Computed values

When gaseous ScCl3(NH3) (name: amminetrichloroscandium) is calculated with binary-encounter-Bethe (BEB) theory on Hartree-Fock orbitals with an ωB97M-V threshold (remark: not checked against measurements; Hartree-Fock's electronic state may differ from DFT's), the total electron ionization cross section at 100 eV is 14.7 Å², the total electron ionization cross section at 200 eV is 11.6 Å², the total electron ionization cross section at 500 eV is 6.72 Å² and the total electron ionization cross section at 1000 eV is 4.06 Å².

When gaseous GeBr4 (name: germanium tetrabromide) is calculated with binary-encounter-Bethe (BEB) theory on Hartree-Fock orbitals with an ωB97M-V threshold (remark: not checked against measurements), the total electron ionization cross section at 100 eV is 16.8 Å², the total electron ionization cross section at 200 eV is 12.6 Å², the total electron ionization cross section at 500 eV is 7.01 Å² and the total electron ionization cross section at 1000 eV is 4.16 Å².

When gaseous SiH3(nBu) (name: butylsilane) is calculated with binary-encounter-Bethe (BEB) theory on Hartree-Fock orbitals with an ωB97M-V threshold (remark: not checked against measurements), the total electron ionization cross section at 100 eV is 14.3 Å², the total electron ionization cross section at 200 eV is 11.1 Å², the total electron ionization cross section at 500 eV is 6.41 Å² and the total electron ionization cross section at 1000 eV is 3.85 Å².

We ran binary-encounter-Bethe (BEB) theory on Hartree-Fock orbitals with an ωB97M-V threshold on gaseous ZnClBr (name: bromochlorozinc) (remark: not checked against measurements) and found that its total electron ionization cross section at 100 eV is 9.26 Å², its total electron ionization cross section at 200 eV is 7.36 Å², its total electron ionization cross section at 500 eV is 4.47 Å² and its total electron ionization cross section at 1000 eV is 2.79 Å².

We ran binary-encounter-Bethe (BEB) theory on Hartree-Fock orbitals with an ωB97M-V threshold on gaseous CCl2 (name: dichloromethylene) (remark: not checked against measurements) and found that its total electron ionization cross section at 100 eV is 7.57 Å², its total electron ionization cross section at 200 eV is 5.93 Å², its total electron ionization cross section at 500 eV is 3.43 Å² and its total electron ionization cross section at 1000 eV is 2.07 Å².

When gaseous IrO2Cl2 (name: dichlorodioxoiridium) is calculated with binary-encounter-Bethe (BEB) theory on Hartree-Fock orbitals with an ωB97M-V threshold (remark: not checked against measurements; its ionization threshold is unsure; Hartree-Fock's electronic state may differ from DFT's), the total electron ionization cross section at 100 eV is 12.1 Å², the total electron ionization cross section at 200 eV is 10.0 Å², the total electron ionization cross section at 500 eV is 6.12 Å² and the total electron ionization cross section at 1000 eV is 3.77 Å².

We ran binary-encounter-Bethe (BEB) theory on Hartree-Fock orbitals with an ωB97M-V threshold on gaseous BH2(vinyl) (name: vinylborane) (remark: not checked against measurements) and found that its total electron ionization cross section at 100 eV is 7.02 Å², its total electron ionization cross section at 200 eV is 5.48 Å², its total electron ionization cross section at 500 eV is 3.18 Å² and its total electron ionization cross section at 1000 eV is 1.92 Å².

When gaseous MoO2Cl(OMe) (name: chloro(methoxo)dioxomolybdenum) is calculated with binary-encounter-Bethe (BEB) theory on Hartree-Fock orbitals with an ωB97M-V threshold (remark: not checked against measurements; Hartree-Fock's electronic state may differ from DFT's), the total electron ionization cross section at 100 eV is 12.8 Å², the total electron ionization cross section at 200 eV is 10.8 Å², the total electron ionization cross section at 500 eV is 6.67 Å² and the total electron ionization cross section at 1000 eV is 4.13 Å².

When gaseous SnCl3(OMe) (name: trichloro(methoxo)tin) is calculated with binary-encounter-Bethe (BEB) theory on Hartree-Fock orbitals with an ωB97M-V threshold (remark: not checked against measurements), the total electron ionization cross section at 100 eV is 15.7 Å², the total electron ionization cross section at 200 eV is 12.4 Å², the total electron ionization cross section at 500 eV is 7.22 Å² and the total electron ionization cross section at 1000 eV is 4.36 Å².

We ran binary-encounter-Bethe (BEB) theory on Hartree-Fock orbitals with an ωB97M-V threshold on gaseous SO2Br2 (name: dibromodioxosulfur) (remark: not checked against measurements) and found that its total electron ionization cross section at 100 eV is 11.4 Å², its total electron ionization cross section at 200 eV is 9.18 Å², its total electron ionization cross section at 500 eV is 5.46 Å² and its total electron ionization cross section at 1000 eV is 3.33 Å².

We ran binary-encounter-Bethe (BEB) theory on Hartree-Fock orbitals with an ωB97M-V threshold on gaseous HCOOH (name: formic acid) (remark: not checked against measurements) and found that its total electron ionization cross section at 100 eV is 4.90 Å², its total electron ionization cross section at 200 eV is 4.27 Å², its total electron ionization cross section at 500 eV is 2.69 Å² and its total electron ionization cross section at 1000 eV is 1.68 Å².

When gaseous PtO3 (name: platinum trioxide) is calculated with binary-encounter-Bethe (BEB) theory on Hartree-Fock orbitals with an ωB97M-V threshold (remark: not checked against measurements; its ionization threshold is unsure; Hartree-Fock's electronic state may differ from DFT's), the total electron ionization cross section at 100 eV is 7.88 Å², the total electron ionization cross section at 200 eV is 7.00 Å², the total electron ionization cross section at 500 eV is 4.51 Å² and the total electron ionization cross section at 1000 eV is 2.84 Å².

We ran binary-encounter-Bethe (BEB) theory on Hartree-Fock orbitals with an ωB97M-V threshold on gaseous i-C3F7 (name: heptafluoroisopropyl radical) (remark: not checked against measurements) and found that its total electron ionization cross section at 100 eV is 10.0 Å², its total electron ionization cross section at 200 eV is 9.67 Å², its total electron ionization cross section at 500 eV is 6.61 Å² and its total electron ionization cross section at 1000 eV is 4.27 Å².

We ran binary-encounter-Bethe (BEB) theory on Hartree-Fock orbitals with an ωB97M-V threshold on gaseous VO2Cl (name: chlorodioxovanadium) (remark: not checked against measurements; its ionization threshold is unsure; Hartree-Fock's electronic state may differ from DFT's) and found that its total electron ionization cross section at 100 eV is 8.27 Å², its total electron ionization cross section at 200 eV is 7.02 Å², its total electron ionization cross section at 500 eV is 4.37 Å² and its total electron ionization cross section at 1000 eV is 2.72 Å².

We ran binary-encounter-Bethe (BEB) theory on Hartree-Fock orbitals with an ωB97M-V threshold on gaseous MoO2EtCl (name: chloro(ethyl)dioxomolybdenum) (remark: not checked against measurements; Hartree-Fock's electronic state may differ from DFT's) and found that its total electron ionization cross section at 100 eV is 13.9 Å², its total electron ionization cross section at 200 eV is 11.5 Å², its total electron ionization cross section at 500 eV is 6.99 Å² and its total electron ionization cross section at 1000 eV is 4.29 Å².

We ran binary-encounter-Bethe (BEB) theory on Hartree-Fock orbitals with an ωB97M-V threshold on gaseous W(iPr)F5 (name: pentafluoro(isopropyl)tungsten) (remark: not checked against measurements; Hartree-Fock's electronic state may differ from DFT's) and found that its total electron ionization cross section at 100 eV is 15.0 Å², its total electron ionization cross section at 200 eV is 13.3 Å², its total electron ionization cross section at 500 eV is 8.55 Å² and its total electron ionization cross section at 1000 eV is 5.39 Å².

When gaseous GeH3Me (name: methylgermane) is calculated with binary-encounter-Bethe (BEB) theory on Hartree-Fock orbitals with an ωB97M-V threshold (remark: not checked against measurements), the total electron ionization cross section at 100 eV is 7.12 Å², the total electron ionization cross section at 200 eV is 5.38 Å², the total electron ionization cross section at 500 eV is 3.03 Å² and the total electron ionization cross section at 1000 eV is 1.80 Å².

We ran binary-encounter-Bethe (BEB) theory on Hartree-Fock orbitals with an ωB97M-V threshold on gaseous c-C4H3F5 (name: 1,1,2,2,3-pentafluorocyclobutane) (remark: not checked against measurements) and found that its total electron ionization cross section at 100 eV is 11.1 Å², its total electron ionization cross section at 200 eV is 10.2 Å², its total electron ionization cross section at 500 eV is 6.72 Å² and its total electron ionization cross section at 1000 eV is 4.27 Å².

When gaseous AlHCl2 (name: dichlorohydridoaluminium) is calculated with binary-encounter-Bethe (BEB) theory on Hartree-Fock orbitals with an ωB97M-V threshold (remark: not checked against measurements), the total electron ionization cross section at 100 eV is 8.84 Å², the total electron ionization cross section at 200 eV is 6.71 Å², the total electron ionization cross section at 500 eV is 3.79 Å² and the total electron ionization cross section at 1000 eV is 2.26 Å².

We ran binary-encounter-Bethe (BEB) theory on Hartree-Fock orbitals with an ωB97M-V threshold on gaseous TeCl4 (name: tellurium tetrachloride) (remark: not checked against measurements) and found that its total electron ionization cross section at 100 eV is 15.4 Å², its total electron ionization cross section at 200 eV is 11.8 Å², its total electron ionization cross section at 500 eV is 6.74 Å² and its total electron ionization cross section at 1000 eV is 4.03 Å².

When gaseous BMe2(CH2tBu) (name: dimethyl(neopentyl)borane) is calculated with binary-encounter-Bethe (BEB) theory on Hartree-Fock orbitals with an ωB97M-V threshold (remark: not checked against measurements), the total electron ionization cross section at 100 eV is 20.4 Å², the total electron ionization cross section at 200 eV is 16.1 Å², the total electron ionization cross section at 500 eV is 9.36 Å² and the total electron ionization cross section at 1000 eV is 5.66 Å².

When gaseous BrCN (name: cyanogen bromide) is calculated with binary-encounter-Bethe (BEB) theory on Hartree-Fock orbitals with an ωB97M-V threshold (remark: not checked against measurements), the total electron ionization cross section at 100 eV is 6.29 Å², the total electron ionization cross section at 200 eV is 5.01 Å², the total electron ionization cross section at 500 eV is 2.94 Å² and the total electron ionization cross section at 1000 eV is 1.78 Å².